Simulation summary

When BiSbAlS₄Cl in Cm is calculated with r2SCAN+D3(BJ), the lowest ω_opt(Γ) (< 0 if imaginary) is 50.33 1/cm. We ran optB88-vdW on Ca2SnPb3Te6 in C2 (remark: doubtful: it includes the strain energy of another functional's geometry) and found that its enthalpy of formation is -0.8 eV per atom. When VPd2Zn in P4/mmm (on the lattice of VNi2Zn) is calculated with PET-OMat-S (machine-learned potential) (remark: without LO-TO splitting), the highest phonon wavenumber at q = 0 (without LO–TO splitting) is 353 1/cm. When InAuCu2Sn8 in I4/mmm is calculated with HSE, the enthalpy of formation is 0.1 eV per atom.